According to DFT-r2SCAN, Si₇C (#6) (+1% isotropic strain within the (100) plane) has a volume of 18 Å³ per atom.